calcite-type aluminum orthoborate / r²SCAN / static dielectric constant κ 8